Compound & Symmetry & System & Theory & Result \\
\hline
MgCN2 & R-3m & -2.4% uniaxial strain along [11-20], other dimensions held & HSE06 & avg. NN distance r$_{NN}$ 1.458 angstrom; shortest N–neighbor distance in the first coordination shell 1.220 angstrom; longest N–neighbour distance in the first coordination sphere 1.220 angstrom \\
monoclinic NiZn$_{5}$O$_{6}$ & C2/m, monoclinic & +1.5% shear strain between [100] and [010] & HSE06 & avg. NN distance r$_{NN}$ 2.112 angstrom; shortest O–neighbor distance in the first coordination shell 2.105 angstrom; longest O–neighbour distance in the first coordination sphere 2.164 angstrom \\
tetragonal AgPd$_{2}$Hf & I4/mmm, tetragonal & on the lattice of HfPd2Cu & r2SCAN & avg. NN distance r$_{NN}$ 2.776 angstrom; mean bond length between the Ag site and its 12 nearest neighbours 2.784 angstrom \\
monoclinic AlGa$_{4}$InNAs$_{5}$ & Cm, monoclinic & on the lattice of InGa4AlNP5 & r2SCAN & avg. NN distance r$_{NN}$ 2.235 angstrom; mean bond length between the As site and its 4 nearest neighbours 2.385 angstrom \\
tetragonal yttrium tantalate & I4$_{1}$/amd, tetragonal & on the lattice of YVO4 & r2SCAN & avg. NN distance r$_{NN}$ 1.885 angstrom; mean bond length between the Ta site and its 4 nearest neighbours 1.821 angstrom \\
In3AlP3Sb & R3m & on the lattice of In3AlAs3Sb & r2SCAN & avg. NN distance r$_{NN}$ 2.621 angstrom; mean bond length between the P site and its 4 nearest neighbours 2.620 angstrom \\
B2 cobalt monosilicide & - & +4.5% shear strain between [001] and [110] & r2SCAN & avg. NN distance r$_{NN}$ 2.342 angstrom; shortest Co–neighbor distance in the first coordination shell 2.342 angstrom; longest Co–neighbour distance in the first coordination sphere 2.444 angstrom \\
trigonal Hg$_{6}$S$_{3}$Se$_{2}$Te & P31m, trigonal & on the lattice of Cd6S3Se2Te & r2SCAN & avg. NN distance r$_{NN}$ 2.591 angstrom; mean bond length between the Hg site and its 4 nearest neighbours 2.634 angstrom \\
trigonal GaInTe & P3m1, trigonal & +2% uniaxial strain along [0001], other dimensions held & r2SCAN & avg. NN distance r$_{NN}$ 2.955 angstrom; shortest In–neighbor distance in the first coordination shell 3.035 angstrom; longest In–neighbour distance in the first coordination sphere 3.177 angstrom \\
Cd3Hg2SeTe4 & R3m & -2.4% biaxial strain in the (10-10) plane, other dimensions held & r2SCAN & avg. NN distance r$_{NN}$ 2.746 angstrom; shortest Cd–neighbor distance in the first coordination shell 2.688 angstrom; longest Cd–neighbour distance in the first coordination sphere 2.804 angstrom \\
cubic YKCs$_{2}$Cl$_{6}$ & Fm$\bar{3}$m, cubic & on the lattice of Cs2KScCl6 & r2SCAN & avg. NN distance r$_{NN}$ 2.875 angstrom; mean bond length between the Y site and its 6 nearest neighbours 2.594 angstrom \\
orthorhombic cadmium metasilicate & Ibam, orthorhombic & on the lattice of ZnSiO3 & r2SCAN & avg. NN distance r$_{NN}$ 1.728 angstrom; mean bond length between the Cd site and its 4 nearest neighbours 2.158 angstrom \\
rhombohedral SnCdTe$_{2}$ & R$\bar{3}$m, rhombohedral & on the lattice of MgSnTe2 & r2SCAN & avg. NN distance r$_{NN}$ 3.070 angstrom; mean bond length between the Cd site and its 6 nearest neighbours 3.045 angstrom \\
trigonal NaKCsSb & P$\bar{3}$m1, trigonal & -4.5% uniaxial strain along [11-20], other dimensions held & HSE06 & avg. NN distance r$_{NN}$ 3.440 angstrom; shortest Cs–neighbor distance in the first coordination shell 3.813 angstrom; longest Cs–neighbour distance in the first coordination sphere 4.428 angstrom \\
monoclinic Zn$_{7}$Se$_{4}$S$_{2}$Te & Cm, monoclinic & +3.6% shear strain between [001] and [010] & HSE06 & avg. NN distance r$_{NN}$ 2.411 angstrom; shortest Zn–neighbor distance in the first coordination shell 2.346 angstrom; longest Zn–neighbour distance in the first coordination sphere 2.636 angstrom \\
rhombohedral PtAg$_{2}$F$_{6}$ & R$\bar{3}$, rhombohedral & +2.25% shear strain between [1-100] and [0001] & r2SCAN & avg. NN distance r$_{NN}$ 2.054 angstrom; shortest Ag–neighbor distance in the first coordination shell 2.429 angstrom; longest Ag–neighbour distance in the first coordination sphere 2.646 angstrom \\
cubic MgCa$_{3}$N & Pm$\bar{3}$m, cubic & on the lattice of Sr3MgN & r2SCAN & avg. NN distance r$_{NN}$ 2.902 angstrom; mean bond length between the Ca site and its 2 nearest neighbours 2.680 angstrom \\
W2OF8 & C2/m & +3.6% biaxial strain in the (001) plane, other dimensions held & r²SCAN+rVV10 & avg. NN distance r$_{NN}$ 1.883 angstrom; longest F–neighbour distance in the first coordination sphere 2.090 angstrom \\
tetragonal Au$_{3}$Sc$_{2}$Ca & P4/mmm, tetragonal & on the lattice of CaY2Au3 & r2SCAN & avg. NN distance r$_{NN}$ 3.022 angstrom; mean bond length between the Sc site and its 8 nearest neighbours 2.989 angstrom \\
Ga3BiSe4Te2 & Cm & on the lattice of BiSb3Se4Te2 & r²SCAN+rVV10 & avg. NN distance r$_{NN}$ 2.557 angstrom; mean bond length between the Ga site and its 6 nearest neighbours 2.900 angstrom \\
rhombohedral NaGeCl$_{3}$ & R3c, rhombohedral & +2.25% biaxial strain in the (0001) plane, other dimensions held & r2SCAN & avg. NN distance r$_{NN}$ 2.450 angstrom; shortest Cl–neighbor distance in the first coordination shell 2.368 angstrom; longest Cl–neighbour distance in the first coordination sphere 2.368 angstrom \\
tetragonal SnInMg$_{2}$Sr & I4mm, tetragonal & +1.8% shear strain between [110] and [001] & r2SCAN & avg. NN distance r$_{NN}$ 3.013 angstrom; shortest Mg–neighbor distance in the first coordination shell 2.908 angstrom; longest Mg–neighbour distance in the first coordination sphere 2.937 angstrom \\
rhombohedral Al$_{2}$In$_{2}$P$_{3}$Sb & R3m, rhombohedral & +2% biaxial strain in the (11-20) plane, other dimensions held & HSE06 & avg. NN distance r$_{NN}$ 2.493 angstrom; shortest P–neighbor distance in the first coordination shell 2.392 angstrom; longest P–neighbour distance in the first coordination sphere 2.590 angstrom \\
Sr4ZnCdBi4 & Cm & +3.6% biaxial strain in the (001) plane, other dimensions held & r2SCAN & avg. NN distance r$_{NN}$ 3.162 angstrom; shortest Cd–neighbor distance in the first coordination shell 3.012 angstrom; longest Cd–neighbour distance in the first coordination sphere 3.155 angstrom \\
monoclinic W$_{4}$Si$_{3}$Ge & C2/m, monoclinic & on the lattice of Ti4Si3Ge & r2SCAN & avg. NN distance r$_{NN}$ 2.531 angstrom; mean bond length between the W site and its 12 nearest neighbours 2.783 angstrom \\
rhombohedral GaCd$_{2}$Au & R3m, rhombohedral & on the lattice of AuIn2Ga & r2SCAN & avg. NN distance r$_{NN}$ 2.772 angstrom; average Cd-site bond length (first coordination sphere) 3.133 angstrom \\
trigonal ZnPb$_{2}$SSe$_{2}$ & P$\bar{3}$m1, trigonal & on the lattice of Pb2SnSSe2 & r2SCAN & avg. NN distance r$_{NN}$ 2.963 angstrom; mean bond length between the Zn site and its 6 nearest neighbours 2.861 angstrom \\
tetragonal MgAgCsTe$_{2}$ & I$\bar{4}$m2, tetragonal & on the lattice of CsAgCdTe2 & r2SCAN & avg. NN distance r$_{NN}$ 3.097 angstrom; mean bond length between the Mg site and its 8 nearest neighbours 3.073 angstrom \\
tetragonal silver aluminium sulfide & P$\bar{4}$m2, tetragonal & on the lattice of AgAlSe2 & r2SCAN & avg. NN distance r$_{NN}$ 2.447 angstrom; mean bond length between the S site and its 4 nearest neighbours 2.536 angstrom \\
monoclinic CdMg$_{3}$O$_{4}$ & C2/m, monoclinic & on the lattice of Mg3ZnO4 & r2SCAN & avg. NN distance r$_{NN}$ 2.051 angstrom; mean bond length between the Cd site and its 6 nearest neighbours 2.223 angstrom \\
rhombohedral barium bismuthate & R$\bar{3}$, rhombohedral & +2.25% biaxial strain in the (11-20) plane, other dimensions held & r2SCAN & avg. NN distance r$_{NN}$ 2.293 angstrom \\
NaCl-type strontium oxide & - & +3.6% shear strain between [001] and [110] & r2SCAN & avg. NN distance r$_{NN}$ 2.585 angstrom; shortest Sr–neighbor distance in the first coordination shell 2.585 angstrom; longest Sr–neighbour distance in the first coordination sphere 2.585 angstrom \\